Computed values

NdDyC4 in C2/m by r2SCAN meta-GGA -> theoretical density 6.63 g/cm³, energy relative to competing phases 30 meV per atom, electronic density of states at the Fermi level N(EF) 0.26 per eV per atom
AuIn₂PSe₂ in I-4m2 by r2SCAN+rVV10 -> theoretical density 6.39 g/cm³, energy relative to competing phases 144 meV per atom, E_coh per atom 3.34 eV atom⁻¹, electronic density of states at the Fermi level N(EF) 0.01 per eV per atom
mixed-valence perovskite CsAuI₃ by r2SCAN+rVV10 -> theoretical density 5.83 g/cm³, energy relative to competing phases -48 meV per atom, E_coh per atom 2.61 eV atom⁻¹
Ta₃Cr₃N in Fd-3m by r2SCAN meta-GGA -> theoretical density 12.76 g/cm³, energy relative to competing phases 40 meV per atom, E_coh per atom 5.99 eV atom⁻¹, electronic density of states at the Fermi level N(EF) 0.60 per eV per atom
Sr₃Co(CN)₃ in P6₃/m by r2SCAN+rVV10 -> theoretical density 3.82 g/cm³, energy relative to competing phases -87 meV per atom, E_coh per atom 5.59 eV atom⁻¹
TiMoN₂ in P-6m2 by r2SCAN meta-GGA -> theoretical density 7.35 g/cm³, E_coh per atom 6.05 eV atom⁻¹, electronic density of states at the Fermi level N(EF) 0.441 per eV per atom
Rb₂MgGeTe₄ in I-42m by r2SCAN meta-GGA -> theoretical density 4.50 g/cm³, energy relative to competing phases -12 meV per atom, E_coh per atom 2.88 eV atom⁻¹
wurtzite ZnTe in P63mc by r2SCAN+rVV10 -> theoretical density 5.68 g/cm³, energy relative to competing phases 6 meV per atom, E_coh per atom 2.60 eV atom⁻¹ [experimental value: ZnTe (F-43m): cohesive energy = 107 kcal/mol, or 2.32 eV per atom; ZnTe (zincblende, F-43m): density = 5.64 g/cm³]
AgTa₂Te₄ in C2/m, non-spin-polarized by HSE06 hybrid DFT -> theoretical density 8.72 g/cm³
hexagonal ε-NbN by r2SCAN meta-GGA -> theoretical density 8.21 g/cm³, E_coh per atom 6.70 eV atom⁻¹, electronic density of states at the Fermi level N(EF) 0.597 per eV per atom [experimental value: NbN (hexagonal): density = 8.4 g/cm³; NbN (phase not stated): cohesive energy = 7.51 eV per atom]
Sc₄AuS₂ in Cmcm by r2SCAN meta-GGA -> theoretical density 5.30 g/cm³, energy relative to competing phases 12 meV per atom, E_coh per atom 5.14 eV atom⁻¹, electronic density of states at the Fermi level N(EF) 0.43 per eV per atom
HgZn₄Se₅ in I-4 by r2SCAN+rVV10 -> theoretical density 6.04 g/cm³, energy relative to competing phases 9 meV per atom, E_coh per atom 2.80 eV atom⁻¹
PtGe₁₅Te₈Se₈ in P1 by r2SCANh -> theoretical density 5.91 g/cm³, energy relative to competing phases 137 meV per atom
HfZr₂₇Te₂₆ in Amm2, non-spin-polarized by r2SCAN meta-GGA -> theoretical density 7.55 g/cm³, E_coh per atom 5.00 eV atom⁻¹, electronic density of states at the Fermi level N(EF) 0.284 per eV per atom
FeIr3 in I4/mmm by r2SCAN meta-GGA -> theoretical density 19.05 g/cm³, energy relative to competing phases 16 meV per atom, E_coh per atom 6.61 eV atom⁻¹, electronic density of states at the Fermi level N(EF) 0.62 per eV per atom [experimental value: FeIr3 (chengdeite, Pm-3m): density = 19.3 g/cm³ (X-ray density)]
RbC₄O₄N₃H₂ in P2₁/c by r2SCAN meta-GGA -> theoretical density 2.40 g/cm³, energy relative to competing phases 179 meV per atom, E_coh per atom 5.11 eV atom⁻¹
alpha-quartz-type FePO₄ in P3₁21 by r2SCAN+U -> theoretical density 3.02 g/cm³, energy relative to competing phases 16 meV per atom [experimental value: density = 3.02 g/cm³ (α, trigonal)]
Ag2MgGeO4 in I-4 by r2SCAN+rVV10 -> theoretical density 5.77 g/cm³, energy relative to competing phases 57 meV per atom, E_coh per atom 4.46 eV atom⁻¹
SmAg₂Si₂ in I4/mmm by r2SCAN meta-GGA -> theoretical density 7.47 g/cm³, energy relative to competing phases -25 meV per atom, electronic density of states at the Fermi level N(EF) 0.20 per eV per atom
CrMn₂B₄ in Immm by r2SCAN meta-GGA -> theoretical density 6.01 g/cm³, energy relative to competing phases 2 meV per atom, E_coh per atom 5.38 eV atom⁻¹, electronic density of states at the Fermi level N(EF) 0.37 per eV per atom
VCr₃Ga₂C₂ in P3m1, non-spin-polarized by r2SCAN meta-GGA -> theoretical density 6.92 g/cm³, E_coh per atom 4.66 eV atom⁻¹, electronic density of states at the Fermi level N(EF) 0.73 per eV per atom
Co20Al3B6 in Fm-3m by r2SCAN meta-GGA -> theoretical density 7.83 g/cm³, energy relative to competing phases 36 meV per atom, E_coh per atom 5.11 eV atom⁻¹, electronic density of states at the Fermi level N(EF) 0.86 per eV per atom
Ag₄Ga₃Rh(SO₄)₈ in C2/m by r2SCANh -> theoretical density 4.25 g/cm³, energy relative to competing phases 1 meV per atom
BiScO₃ in R3c by r2SCAN+rVV10 -> theoretical density 7.41 g/cm³, energy relative to competing phases 20 meV per atom, E_coh per atom 5.65 eV atom⁻¹